1. HfSnS4 (P3m1): rev-vdW-DF2 B_0 36 GPa
2. L12 Ni3Au: EAM (force field) B_0 146 GPa
3. BaSrHfTaO6 (F-43m): MACE-MPA-0 (machine-learned potential) B_0 155 GPa
4. ordered W0.5Mo0.5O3 (P21): SevenNet-0 (machine-learned potential) B_0 51 GPa
5. Sc4InAl2N7 (R3m): PET-OMat-S (machine-learned potential) B_0 198 GPa
6. YIn2N3 (Immm): GGA-PBE B_0 155 GPa
7. MnCoPdNi (Pmmm): MACE-MPA-0 (machine-learned potential) B_0 159 GPa
8. Heusler LiNi2Sn: MACE-MPA-0 (machine-learned potential) B_0 112 GPa